DFT results

Sn₂Ti₃Hf (P3m1, No. 156)
functional: rSCAN
remark: doubtful: it includes the strain energy of another functional's geometry
E_form: -0.3 eV atom⁻¹